We ran LAK on r2SCAN geometries on an O atom (bonded to 2 Ga and 1 Zn; 2.96 Å from the defect) at an O vacancy holding one H (charge -1; as H on metal; the missing O was bonded to 1 Ga and 2 Zn; nearest metals Zn at 1.9 Å, Ga at 2.0 Å, Zn at 2.1 Å, Ga at 2.6 Å and Zn at 2.9 Å) in InGaZnO₄ (amorphous) (remark: such values missed their lab check; a learned potential made the glass; metals trap two of the electrons, and in HSE06 such forms are almost never as stable as charge +1; includes a lasting rearrangement of the glass) and found that its ¹⁷O C_Q is 4.69 MHz.